First-principles data

PET-OMat-S (machine-learned potential) gives YZn2Si (space group Amm2) an atomic volume of 18.1 Å^3/atom.

r2SCAN+rVV10 predicts that CdZn2In2O6 (space group R3m, No. 160) has an atomic volume of 13.3 Å^3/atom.

WC gives Zn2MgO3 (space group P-3m1) an atomic volume of 9.6 Å^3/atom.

PBEsol predicts that ordered Ba0.5Ca0.5O (space group P4/mmm, No. 123) has an atomic volume of 17.9 Å^3/atom.